Calculated properties

r2SCAN+rVV10 predicts that an α-In2Se3-type monolayer of In2Se3 (at +4% biaxial strain, uniform polarization reversal at fixed lattice, starting with the fourfold metal below and sixfold above, s is the path length over all atoms) (remark: not checked against measurements) has an energy relative to the start at s = 2.16 Å of 102.9 meV per 5-atom cell and an energy relative to the start at s = 2.46 Å of 102.8 meV per 5-atom cell.
r2SCAN+rVV10 gives EtSH adsorbed on diamond(100)-(2×1), with one H on each dimer atom (undissociated, 0.99 molecules/nm²) (remark: not checked against measurements) a binding energy to the surface (negative if bound) of -0.33 eV.
LAK ΔSCF on r2SCAN geometries gives a Ga atom (neighbours O at 1.80, 1.86 and 1.97 Å; H at 1.56 Å; nearest metal Zn at 2.78 Å; 1.56 Å from the defect) at interstitial H (charge -1; as H on metal; nearest metals Ga at 1.6 Å, Zn at 2.4 Å, Ga at 3.3 Å, Zn at 3.4 Å and Zn at 3.5 Å) in a-InGaZnO4 at a low density of 4.75 g/cm³ (remark: not checked against measurements; a learned potential made the glass; usually not the lowest form at this charge; without the cell's charged background, about 0.2 eV higher per unit of positive charge) a XPS chemical shift ΔEb of the Ga 2p level relative to its mean in the defect-free film of -0.42 eV.
r2SCAN+rVV10 gives the reaction Ta(NMe2)5 → Ta(NMe2)4* + NMe2* (Ta(NMe2)5 = pentakis(dimethylamido)tantalum) at a full inhibitor layer of (dimethylamino)trimethylsilane (bound by SiMe3(NMe2) → SiC5H14N* + ½ H2; 2.0 per nm²) on bare W(110) (1.48 nm² cell) (remark: not checked against measurements; the inhibitors move aside, over an unknown barrier) a transition-state level, with the zero of energy at the separated reactants of 2.14 eV, a reaction barrier from the adsorbed state of 2.77 eV and a transition-state energy difference between the inhibited and uninhibited surfaces (inhibited − uninhibited, each at its best site) of 4.69 eV.